Calculated properties

Within r2SCAN+rVV10 and r2SCAN, LaInGeS4 [P2_1, no. 4] is found to have a strongest IR peak position of 224 cm-1, an infrared intensity IIR of the strongest IR-active phonon of 381 km/mol, a total infrared intensity of 2596 km/mol and a highest polar longitudinal optical phonon frequency of 417 cm-1. BaSnGeO5 [C2/c, no. 15] was studied in r²SCAN, where its strongest IR peak position equals 697 cm-1, its infrared intensity IIR of the strongest IR-active phonon equals 783 km/mol, its total infrared intensity equals 5379 km/mol and its highest polar longitudinal optical phonon frequency equals 831 cm-1. RbZnBe3F9 [P-6c2, no. 188] was studied in r²SCAN, where its strongest IR peak position equals 744 cm-1, its infrared intensity IIR of the strongest IR-active phonon equals 2151 km/mol, its total infrared intensity equals 5167 km/mol and its highest polar longitudinal optical phonon frequency equals 984 cm-1. Within r²SCAN, MgAl2TiO6 [R3, no. 146] is found to have a strongest IR peak position of 528 cm-1, an infrared intensity IIR of the strongest IR-active phonon of 2745 km/mol, a total infrared intensity of 9776 km/mol and a highest polar longitudinal optical phonon frequency of 839 cm-1.